DFT results

crystal & space group & system & method & remark & highest zone-center phonon frequency [cm-1] \\
\hline
TiCu2Al & Fm-3m & -0.8% biaxial strain in the (001) plane & PET-OMat-S (machine-learned potential) & without LO-TO splitting & 288 \\
AsCoPd & F-43m & fixed RuPdAs cell & PBEsol & without LO-TO splitting & 209 \\
AlAsIn3Sb3 & Pm & - & MACE-MPA-0 (machine-learned potential) & without LO-TO splitting & 300 \\
Ir2RhTa & P4/mmm & - & r2SCAN & without LO-TO splitting & 215 \\